Computed values

When a Ga atom (bonded to 4 O; 2.92 Å from the defect) at an O vacancy holding one H (charge +1; as H on metal; the missing O was bonded to 2 Ga and 1 Zn; nearest metals Ga at 1.9 Å, Zn at 2.4 Å, Ga at 2.9 Å, Ga at 3.0 Å and In at 3.5 Å) in glassy InGaZnO4 is calculated with r²SCAN (remark: such values missed their lab check; a learned potential made the glass), the ⁷¹Ga NMR quadrupolar coupling parameter C_Q is 13.1 MHz and the asymmetry η_Q of the quadrupole coupling tensor is 0.83.